When intermetallic MnCo4Al5 (P4/mmm, #123) (on the lattice of MnCo4Ga5) is calculated with PBEsol+DMFT, the largest lasting moment of a d shell in the paramagnet is 2.242 μB and the largest instantaneous moment of a d shell is 2.754 μB.